Calculated properties

Calculations on Cd2Ba (P6/mmm, #191) with LDA yield a calculated energy gap of 0.00 eV.